Calculated properties

compound, space group, case, theory, remark, result
a-InGaZnO4 terminated by OH at an areal density of 6.9 nm⁻², -, "band of the symmetric C-H stretch of CH3 bonded to Si (the higher in wavenumber of 2 such; one mode per cell) at the reacting site after the step O-H* + O-SiMe2(NMe2)* → (O)2SiMe2* + HNMe2 (earlier: SiMe2(NMe2)2 binds at O-H and loses NMe2 as HNMe2), in-plane cell area of 1.2 nm²", r2SCAN+rVV10, "such values missed their lab check in r2SCAN+rVV10; one small patch, and a learned potential made the glass; the product may have lower forms", harmonic normal-mode frequency 3018 cm⁻¹; fundamental frequency in the Morse oscillator model 2891 cm⁻¹; harmonic wavenumber ν̃ of the deuterated analogue (D instead of H) 2168 cm⁻¹
amorphous In-Ga-O with In:Ga = 1:5, -, "Ga atom (with a share of the trapped electrons; neighbours O at 1.89, 1.89 and 1.93 Å; H at 2.02 Å; nearest metal In at 2.70 Å; 1.59 Å from the defect) at an O vacancy holding one H (charge -1; as H on metal; the missing O was bonded to 1 In and 2 Ga; nearest metals Ga at 1.6 Å, Ga at 2.0 Å, In at 2.2 Å, Ga at 3.3 Å and Ga at 3.3 Å)", LAK ΔSCF on r2SCAN geometries, "not checked against measurements; a learned potential made the glass; metals trap two of the electrons, and in HSE06 such forms are almost never as stable as charge +1; without the cell's charged background, about 0.2 eV higher per unit of positive charge", Ga 2p XPS binding energy shift vs. the mean over Ga atoms in the defect-free film -0.33 eV
V_O + NH complex near the a-HfO2/a-In2O3 interface, -, 5.4 angstroms inside the HfO2 (amorphous) from interface 1, TASK, one site in one model; a metastable level in HSE06; the passivant doesn't stay bonded at the defect; includes a wider rearrangement of the stack; an unsure charge correction; its depth differs with its charge; the same calculation in HSE06 missed its lab check, (+6/+5) charge transition level above the a-In2O3 VBM 0.92 eV; (+5/+4) charge transition level above the a-In2O3 VBM 0.16 eV; (+4/+3) charge transition level above the a-In2O3 VBM 1.25 eV
amorphous In-Zn oxide (In:Zn = 1:2), -, "O atom (bonded to 2 In and 1 Zn at 1.98 to 2.08 Å), defect-free, quenched sample 6", LAK on r2SCAN geometries, such values missed their lab check; a learned potential made the glass, NQCC C_Q for ¹⁷O -3.78 MHz
reaction Zr(cyclo[C(CH3)CHCCHCH])(CH3O)(MeCp)(CH3)* → Zr(CH3O)(MeCp)(CH3)* + cyclo[C(CH3)CHCCHCH]* on Al-terminated D023-ZrAl3(110), -, -, harmonic transition-state theory on r2SCAN+rVV10//rev-vdW-DF2, the same calculation in rev-vdW-DF2 missed its lab check on barriers, "log10 k_fwd (s⁻¹) at 200 °C 9.7; log10 k_fwd (s⁻¹) at 300 °C 10.5; log10 k_fwd (s⁻¹) at 400 °C 11.0; log10(k_rev/s⁻¹) at 300 °C, per site at unit coverages 8.7"
homogeneous gas reaction in which W(CH3)3Br2 and Al(CH3)3 swap ligands to yield W(CH3)4Br and Al(CH3)2Br, -, -, r2SCAN-D4//ωB97X-D3(BJ), not checked against measurements; strong spin-orbit coupling is left out, heat of reaction ΔH at 298 K -8.5 kJ/mol
wurtzite ZnO, P63mc, "Si on Zn's site next to Sn on Zn's site, charge +2, Cs symmetry, local vibrational mode: the highest of 6, mainly a stretch of O-Si", r²SCAN, "its lab check passed, but had no case like this", ²⁸Si→³⁰Si isotope shift of the harmonic frequency for the defect's Si atom -10.9 cm⁻¹; change in harmonic vibrational frequency on ¹⁸O labelling of one ¹⁶O lying 1.62 Å from the Si of the defect -29.6 cm⁻¹
α-cristobalite SiO2(101) surface with 4.9 single silanol groups per nm², -, "band of the O-H stretch of hydrogen-bonded OH bonded to Si (one mode per cell) at the reacting site after the step O-H* + HfCl4 → O-HfCl3* + HCl, in-plane cell area of 1.6 nm²", r2SCAN+rVV10, not checked against measurements; the product may have lower forms, "integrated IR absorption intensity per cell, polarised along the surface normal 110 km/mol"
N on O's site with added F near the interface of amorphous SiO2 on amorphous InGaZnO4, -, 3.0 Å into the amorphous InGaZnO4 from interface 1, r²SCAN, one site in one model; one charge is only metastable; includes a wider rearrangement of the stack; an unsure charge correction; its depth differs with its charge; the same calculation in HSE06 missed its lab check, (+5/+4) charge transition level above the a-InGaZnO4 VBM -2.24 eV; (+4/+3) charge transition level above the a-InGaZnO4 VBM 3.05 eV
"In-Ga-Zn oxide (amorphous, 3:1:2 metal atomic ratio)", -, "Zn atom (bonded to 3 O; 3.61 Å from the defect) at an O vacancy with one H 3.6 Å away (charge -1; as H on metal; the missing O was bonded to 3 In and 1 Ga; the metals nearest to the vacant site are Zn at 1.5 Å, Ga at 1.6 Å, In at 2.5 Å, Zn at 2.8 Å and Zn at 3.5 Å)", HSE06 on r2SCAN geometries, "such values missed their lab check; a learned potential made the glass; it may ionize in a larger cell; metals trap two of the electrons, and in HSE06 such forms are almost never as stable as charge +1", C_Q(⁶⁷Zn) 49.9 MHz
second intermediate in the aqueous cleavage of the Si-B bond of SiH2(OH)-BH3⁻ (a cluster model of boron-doped silicon) by F⁻ with NH4⁺, -, "3 further explicit waters, etchant at 1 mol/L, its parts already together, direct path with no adduct; at this point: with the bond whole", ωB97M-V/SMD//B3LYP-D4, -, Si–B(leaving group) Wiberg bond index 0.27; IAO atomic charge at the Si centre 1.25 e; IAO partial charge of the leaving boron atom -0.36 e
"In-Ga-Zn oxide (amorphous, 2:1:1 metal atomic ratio)", -, "O atom (neighbours Ga at 1.98 Å (which has 3 O), In at 2.17 Å (5 O), Zn at 2.17 Å (3 O), In at 2.21 Å (6 O); 2.8 Å from the defect) at an O vacancy with one H 3.4 Å away (charge 0; as H on metal; the missing O was bonded to 3 In and 1 Zn; the metals nearest to the vacant site are Ga at 1.7 Å, In at 1.8 Å, In at 2.3 Å, Zn at 2.9 Å and In at 3.6 Å)", HSE06 on r2SCAN geometries, a learned potential made the glass; this form is never the stable one in HSE06, s-projected atomic spin population (PAW sphere) 0.009 electrons; p-projected spin density integrated over the atomic PAW sphere 0.056 electrons
NbSi2, P6222, "C migration by the interstitial mechanism, in the fastest direction, within the (001) plane", r2SCAN+rVV10 + harmonic transition-state theory on rescaled r2SCAN geometries and vibrations, not checked against measurements, "log10 diffusivity (m²/s, T = 100 °C) -21.3; log10 diffusivity (m²/s, T = 400 °C) -14.6; log10 diffusivity (m²/s, T = 800 °C) -11.5; Arrhenius activation energy Ea of diffusion at 400 °C 1.12 eV; log₁₀[D₀/(m² s⁻¹)] at 400 °C -6.3"
clean GaAs(110) surface, -, "reaction H2O(g) → OH* + H* (dissociative adsorption; OH goes to the Ga atom and H to the As atom) at two bonded surface atoms (bare Ga and bare As), A = 1.35 nm² per surface cell", transition-state theory on rev-vdW-DF2//r2SCAN+rVV10, r2SCAN+rVV10 missed its lab check on barriers, "log10 r (r in s⁻¹ per free site), from the gas phase at 1 Torr and 400 °C -1.7; log10 r (r in s⁻¹ per free site), from the gas phase at 1 Torr and 550 °C -0.9; log10 r (r in s⁻¹ per free site), from the gas phase at 1 Torr and 700 °C -0.3; lg(k/s⁻¹), adsorbed state → TS, at 400 °C 3.4; lg(k/s⁻¹), adsorbed state → TS, at 550 °C 5.2; lg(k/s⁻¹), adsorbed state → TS, at 700 °C 6.4"
Ge(100)-(2×1) with one OH and one H coadsorbed on each dimer in a non-alternating arrangement along the row, -, "surface Ge atom (bonded to 3 Ge, and to Cl of the adsorbate; 1.7 Å below the adsorbate-free surface's top heavy atom) beside reacted HfCl4 (split into Cl3HHfO (with OH from the slab, on O) and Cl (on Ge)), surface concentration Γ = 0.78 nm⁻²", r2SCAN+rVV10, other products may be lower, shortest Ge-Ge bond distance 2.44 Å; longest Ge-Ge bond distance 2.50 Å; Ge(surface)-Cl(adsorbate) bond distance 2.21 Å
single Pt adatom at an A step (with a square microfacet) of Ag(111), -, -, transition-state theory on r2SCAN+rVV10, "this method missed its lab check on barriers; the adatom is metastable, as it's lower once it enters or rearranges the surface", single-path hop rate of a step-attached adatom along the step foot at 25 °C 380 s⁻¹; single-path hop rate of a step-attached adatom along the step foot at 100 °C 36000 s⁻¹; single-path hop rate of a step-attached adatom along the step foot at 250 °C 6.4e+06 s⁻¹; single-path hop rate of a step-attached adatom along the step foot at 400 °C 1.1e+08 s⁻¹